First-principles data

Q: What does r2SCAN give for the bcc Mo(110) / 7 atomic planes of Ta-terminated rock-salt TaN(111) / fcc Cu(111) junction (listed from the bottom up, matched at 10:9:12 surface cells, strained by up to 3.8%, each crystal's close-packed rows turned from the last one's by 0° then 29°) (remark: an idealized interface; a lower structure may exist)?
A: The net Bader charge per area of the lower Mo is -1.9 e/nm², the net Bader charge per area of the TaN is 6.0 e/nm² and the net Bader charge per area of the upper Cu is -4.1 e/nm².

Task: estimate the r2SCAN result for the bcc Mo(110)/bcc Mo(110) contact with a bcc Nb(110) interlayer 4 atomic planes thick (stacking listed from the bottom, up to 3.1% strain, close-packed rows aligned) (remark: an idealized interface).
Answer: net Bader charge per area of the lower Mo -2.5 e/nm², net Bader charge per area of the Nb 5.0 e/nm² and net Bader charge per area of the upper Mo -2.5 e/nm²

Task: estimate the r2SCAN result for the bcc Mo(110) / Ir2Si-terminated MnP-type IrSi(101) junction (bottom-up, matched 15:4 in-plane cells, ≤ 2.7% lattice strain, aligned close-packed directions) (remark: an idealized interface; a lower structure may exist).
Answer: net Bader charge per area of the lower Mo 4.0 e/nm² and net Bader charge per area of the upper IrSi -4.0 e/nm²

Task: estimate the r2SCAN result for the bcc Mo(110) / 3 atomic planes of N-terminated rock-salt TiN(111) / fcc Cu(111) junction (bottom-to-top order, 10:9:12 commensurate interface supercell (surface cells per layer), max. strain 1.9%, layer-to-layer twist of close-packed rows 0°, then 29°) (remark: an idealized interface).
Answer: net Bader charge per area of the lower Mo 10.2 e/nm², net Bader charge per area of the TiN -14.8 e/nm² and net Bader charge per area of the upper Cu 4.5 e/nm²

Q: What does r2SCAN give for the bcc Mo(110) / L12 Al3Li(111) junction (bottom-up, matched 12:3 in-plane cells, ≤ 2.5% lattice strain, aligned close-packed directions) (remark: an idealized interface)?
A: The net Bader charge per area of the lower Mo is -5.1 e/nm² and the net Bader charge per area of the upper Al3Li is 5.1 e/nm².

Q: What does r2SCAN give for the bcc Mo(110) / C40 NbSi2(0001) junction (listed from the bottom up, matched at 11:4 surface cells, strained by up to 2.4%, each crystal's close-packed rows turned from the last one's by 11°) (remark: an idealized interface)?
A: The net Bader charge per area of the lower Mo is 0.8 e/nm² and the net Bader charge per area of the upper NbSi2 is -0.8 e/nm².

Task: estimate the r2SCAN result for the bcc Mo(110) / C11b MoSi2(110) junction (from bottom to top, interface supercell of 10:4 surface cells, strain no more than 0.7%, close-packed rows 4° off those of the crystal before) (remark: an idealized interface).
Answer: net Bader charge per area of the lower Mo 1.7 e/nm² and net Bader charge per area of the upper MoSi2 -1.7 e/nm²

Task: estimate the r2SCAN result for the Mo/MoO$_3$/Mo via interface, bcc (110) on both sides, with ≈4 Å of melt-quenched MoO$_3$ (small samples, N = 3, lowest-energy one taken, film stack named from the bottom layer upward, close-packed directions parallel) (remark: a learned potential made the glass; the film has reacted with the leads).
Answer: net Bader charge per area of the lower Mo 7.8 e/nm², net Bader charge per area of the MoO3 -15.5 e/nm² and net Bader charge per area of the upper Mo 7.8 e/nm²

Q: What does r2SCAN give for the interphase boundary between the (110) faces of bcc molybdenum and CsCl-structure NiAl (from bottom to top, interface supercell of 15:9 surface cells, strain no more than 1.3%, close-packed rows 23° off those of the crystal before) (remark: an idealized interface)?
A: The net Bader charge per area of the lower Mo is -0.7 e/nm² and the net Bader charge per area of the upper NiAl is 0.7 e/nm².

Task: estimate the r2SCAN result for the interphase boundary between the (110) faces of bcc molybdenum and CsCl-structure RuAl (from bottom to top, interface supercell of 11:6 surface cells, strain no more than 0.6%, close-packed rows 9° off those of the crystal before) (remark: an idealized interface).
Answer: net Bader charge per area of the lower Mo 0.8 e/nm² and net Bader charge per area of the upper RuAl -0.8 e/nm²

Q: What does r2SCAN give for the interface between bcc molybdenum (110) and fcc rhodium (111) (from bottom to top, interface supercell of 9:11 surface cells, strain no more than 2.2%, close-packed rows 5° off those of the crystal before) (remark: an idealized interface)?
A: The net Bader charge per area of the lower Mo is 4.4 e/nm² and the net Bader charge per area of the upper Rh is -4.4 e/nm².

Task: estimate the r2SCAN result for the bcc Mo(110)/bcc Mo(110) contact with a bcc Ta(110) interlayer 7 atomic planes thick (stacking listed from the bottom, up to 3.1% strain, close-packed rows aligned) (remark: an idealized interface).
Answer: net Bader charge per area of the lower Mo -2.3 e/nm², net Bader charge per area of the Ta 4.5 e/nm² and net Bader charge per area of the upper Mo -2.3 e/nm²

Q: What does r2SCAN give for 7 atomic planes of Ta-terminated cubic (rock-salt) TaN(111) sandwiched between two bcc Mo(110) electrodes (bottom-to-top order, 6:5:6 commensurate interface supercell (surface cells per layer), max. strain 0.9%, layer-to-layer twist of close-packed rows 19°, then 19°) (remark: an idealized interface)?
A: The net Bader charge per area of the lower Mo is -1.9 e/nm², the net Bader charge per area of the TaN is 3.8 e/nm² and the net Bader charge per area of the upper Mo is -1.9 e/nm².

Q: What does r2SCAN give for the bcc Mo(110) / C11b WSi2(110) junction (from bottom to top, interface supercell of 10:4 surface cells, strain no more than 0.7%, close-packed rows 5° off those of the crystal before) (remark: an idealized interface; a lower structure may exist)?
A: The net Bader charge per area of the lower Mo is 1.8 e/nm² and the net Bader charge per area of the upper WSi2 is -1.8 e/nm².

Q: What does r2SCAN give for the bcc Mo(110) / bcc W(110) junction (listed from the bottom up, strained by up to 0.3%, each crystal's close-packed rows turned from the last one's by 32°) (remark: an idealized interface)?
A: The net Bader charge per area of the lower Mo is 0.6 e/nm² and the net Bader charge per area of the upper W is -0.6 e/nm².

Q: What does r2SCAN give for the Mo/Mo$_2$O$_5$/Mo via interface, bcc (110) on both sides, with ≈7 Å of melt-quenched Mo$_2$O$_5$ (small samples, N = 3, lowest-energy one taken, film stack named from the bottom layer upward, close-packed directions parallel) (remark: a learned potential made the glass; the film has reacted with the leads)?
A: The net Bader charge per area of the lower Mo is 9.7 e/nm², the net Bader charge per area of the Mo2O5 is -17.3 e/nm² and the net Bader charge per area of the upper Mo is 7.6 e/nm².